1. Ba2ScAsS3O3 (Fmm2, #42): PBEsol (remark: doubtful: the cell and its end members may not have kept one structure) mixing energy relative to Ba2ScAsO6 and Ba2ScAsS6 in the Fm-3m structure 165.1 meV atom⁻¹